Mn₂Sr₂SbAs₃ (space group Imm2, orthorhombic); r2SCAN; magnetic moment: 0.0 Bohr magnetons per atom
barium holmium oxide (Ba₃Ho₄O₉) (space group R3, rhombohedral); HSE06 (remark: 4f moments left out); magnetic moment: 0.0 Bohr magnetons per atom
manganese iron zinc silicide (Mn₆FeZnSi₂) (space group I4/m, tetragonal); r2SCAN; magnetic moment: 0.5 Bohr magnetons per atom
rubidium thallium tungsten oxide (RbTlW₂O₈) (space group P3̄m1, trigonal); HSE06; magnetic moment: 0.0 Bohr magnetons per atom